DFT results

non-crystalline InGaZnO4 formed by cooling at 270 kelvin per picosecond, Zn atom (bonded to 4 O; 2.56 Å from the defect) at interstitial H (charge +1; as a hydroxyl; nearest metals Zn at 2.3 Å, Zn at 2.6 Å, In at 2.7 Å, Ga at 2.7 Å and Zn at 2.7 Å)
functional: r²SCAN
remark: not checked against measurements; a learned potential made the glass; without the cell's charged background, about 0.2 eV higher per unit of positive charge; with the core hole its sign may differ
initial-state Zn 1s binding-energy shift (relative to its element's mean in the defect-free film): 0.92 eV
initial-state Zn 1s binding-energy shift (relative to the same atom without the defect): 0.29 eV

CH3OH* → CH3* + OH* on the Ir(111) surface with 1.9 (Cp) nm⁻² preadsorbed, supercell area of 1.61 nm²
functional: harmonic transition-state theory on r²SCAN+rVV10//rev-vdW-DF2
remark: the same calculation in rev-vdW-DF2 missed its lab check on clean surfaces' barriers; the layer has a lower arrangement that the search missed
log10 of the forward rate constant in s⁻¹ (200 °C): -7.6
log10 of the forward rate constant in s⁻¹ (300 °C): -4.2
log10 of the forward rate constant in s⁻¹ (400 °C): -1.8
log10 of the backward rate constant in s⁻¹ (300 °C, per site at unit coverages): -6.7
log10 of the reaction probability per collision from the gas (300 °C, if the layer doesn't block it): -14.3

glassy As2Se3, reaction As-Se + HF → As-F + H-Se of one molecule with one As-Se bond, attack on the As of an AsSe3 unit at one 2.49 Å bond chosen for a low saddle point, leaving Se shared by 2 As with a bridging angle of 90°
functional: r²SCAN+rVV10
remark: barely checked against measurements; a learned potential made the glass; probably about 0.2 eV too low, to judge by coupled cluster on molecules
transition-state energy (relative to the free gas and the empty glass): 0.48 eV
activation barrier (from the molecule's lowest state beside the bond): 0.82 eV

reconstructed amorphous Al2O3 with F, one impact of a neutral 50 eV Ar atom, θ = 0°, impact point 0.1 Å from the topmost atom, F, trajectory 0.07 Å from F sitting 1.3 Å above the top and 0.98 Å from top-level Al, T = 0 K
functional: r²SCAN molecular dynamics
remark: one trajectory, not a mean; a learned potential made the glass
greatest recoil energy of any of the slab's F atoms: 33.71 eV

zinc oxide (ZnO), silver–nitrogen defect pair (Ag_{Zn}–N_{O}), charge 0, spin 1, about C1 symmetry, nucleus: O with 3 Zn at 1.93 to 1.94 Å and 1 Ag at 2.25 Å, 3.44 Å from the atom with the most spin
functional: HSE
remark: the ground state is unsure
net p spin on the atom (in its PAW sphere): 0.047 electrons

gas-phase dissociation Sc(OH)(OEt)2 → Sc(OH)(OEt) + OEt
functional: PBE0-D3(BJ)//ωB97X-D3(BJ)
remark: not checked against measurements; a structure keeps a stray imaginary mode
bond dissociation energy at 0 K: 4.65 eV

m-zirconia, barium incorporated on the zirconium sublattice, total magnetization (μB): 2 for q = +2, 1 for q = +1
functional: r²SCAN
remark: the same atoms are lower as another defect; one charge would lose its carrier to a band
mass-weighted displacement ΔQ between the charge states (+2/+1): 2.44 amu^½ Å
largest displacement of an atom between the charge states (+2/+1): 0.17 Å

isolated Cr adatom on Re(0001)
functional: transition-state theory on PBEsol with r²SCAN+rVV10's prefactor
remark: the same calculation in r2SCAN+rVV10 missed its lab check on barriers; functionals disagree on its spin
rate per path of hopping in the easiest direction (25 °C): 3.8e+09 s⁻¹
rate per path of hopping in the easiest direction (100 °C): 1.3e+10 s⁻¹
rate per path of hopping in the easiest direction (250 °C): 5.4e+10 s⁻¹

α-bismuth telluride, carbon interstitial
functional: HSE
remark: a lower state may be missing; spin-orbit coupling matters here, and is left out; a charge may not be stable; this method missed its lab check
transition level above valence band (+4/+3): 0.24 eV
transition level above valence band (+3/+2): 0.26 eV

a-In–Ga–Zn–O with cation ratio In:Ga:Zn = 2:1:3, Zn atom (bonded to 4 O and 1 H; to 4 O without the defect; 1.86 Å from the defect) at interstitial H (charge -1; as H on metal; nearest metals Zn at 1.7 Å, Zn at 1.9 Å, Zn at 2.5 Å, Zn at 2.8 Å and Zn at 3.1 Å)
functional: r²SCAN
remark: such values missed their lab check; a learned potential made the glass; usually not the lowest form at this charge; includes a lasting rearrangement of the glass
quadrupole coupling C_Q of ⁶⁷Zn: 17.6 MHz
field-gradient asymmetry η: 0.68

T-phase (P42/nmc) HfO2 (112) film with 8 layers of metal ions and vacuum on both sides, indices referred to a 3.6 × 3.6 × 5.2 Å cell, 1 × (2 N substituting for 3 O) per 36 Å² surface cell on each side
functional: HSE06 on r²SCAN+rVV10 geometries
remark: not checked against measurements; it may have no barrier to the lower form; only metastable; the k-mesh can miss a band edge
ionisation energy (mean of both faces): 6.00 eV
electron affinity (mean of both faces): 1.38 eV

rutile titanium dioxide, vanadium incorporated on the titanium sublattice, charge -1, spin 1, about D2h symmetry, nucleus: Ti with 6 O at 1.89 to 2.00 Å, 2.92 Å from the atom with the most spin, mean of 2 alike
functional: r²SCAN on HSE06 geometries
net spin on the atom (in its Voronoi cell): 0.030 electrons